r²SCAN+rVV10 gives the reaction NH2* → NH* + H* (ligand's decomposition on a metal; following NH3 → NH2* + H) on bare Cu(111) (0.88 nm² cell) a q$_{Bader}$ of the reacting N atom at the TS of -1.12 e and a q$_{Bader}$ of the reacting H atom at the TS of -0.02 e.